[GGA-PBEsol] Co2Pd [I4/mmm]: spin-resolved plasma frequency (majority channel) = 5.2 eV, Fermi-level DOS of majority-spin electrons = 0.17 per eV per atom, majority-spin electron–phonon coupling constant λ = 0.10, transport EPC parameter in the majority spin channel = 0.081, minority-spin plasma energy = 3.8 eV, density of states at the Fermi energy in the minority spin channel = 0.59 per eV per atom
[HSE06 with spin–orbit coupling] Ba2Ti7O16 [R-3], positive charge carriers (holes): thermoelectric power (TEP) at 600 K with doping of 1e+18 per cubic centimetre = 808 uV/K, thermoelectric power (TEP) at 600 K with doping of 1e+19 per cubic centimetre = 610 uV/K, thermoelectric power (TEP) at 600 K with doping of 1e+20 per cubic centimetre = 411 uV/K, thermoelectric power (TEP) at 600 K with doping of 1e+21 per cubic centimetre = 211 uV/K
[r²SCAN+rVV10 and r²SCAN] SnGeSe2 [Pmc21]: position of the strongest infrared absorption band = 140 1/cm, intensity of the strongest IR band = 505 km/mol, total integrated IR intensity = 1408 km/mol, largest ωLO among the polar modes = 222 1/cm
[HSE] NdZnSbO [P4/nmm], n-type carriers: (PF/τ)_max (300 K, abs(S) ≥ 100 μV/K) = 3.6 ×10¹⁰ W/(m K² s), (PF/τ)_max (600 K, abs(S) ≥ 100 μV/K) = 12 ×10¹⁰ W/(m K² s)